CoIrLaSi2 (I-4m2), point defect Zn_Co, 1 out of 5 | r²SCAN | lattice parameter along the a axis 4.066 angstrom | cell parameter along the c axis 10.35 angstrom | ⟨d_NN⟩ (dopant site, 4-fold coordination) 2.482 angstrom | change in cell volume per atom 1.092 %
Ni5Pt3 (Cmmm), point defect Pd_Pt (next to 8 Ni and 4 Pt), 1 out of 12 | r²SCAN | lattice parameter along the a axis 7.210 angstrom | lattice constant b 7.460 angstrom | cell parameter along the c axis 3.728 angstrom | ⟨d_NN⟩ (dopant site, 12-fold coordination) 2.632 angstrom | change in cell volume per atom -0.111 %
Cd2MgSe3 (C2/m) | HSE06 | lattice parameter along the a axis 13.18 angstrom | lattice constant b 3.974 angstrom | cell parameter along the c axis 11.24 angstrom | crystallographic density D_x 6.062 g/cm^3 | average nearest-neighbor distance 2.782 angstrom | β angle of the conventional unit cell 115.2 °
Ga3In5As8 (Pm), point defect Te_As (site 4 of 8), 1 out of 16 | r²SCAN | lattice parameter along the a axis 7.364 angstrom | lattice constant b 4.247 angstrom | cell parameter along the c axis 13.98 angstrom | ⟨d_NN⟩ (dopant site, 4-fold coordination) 2.852 angstrom | change in cell volume per atom 2.566 %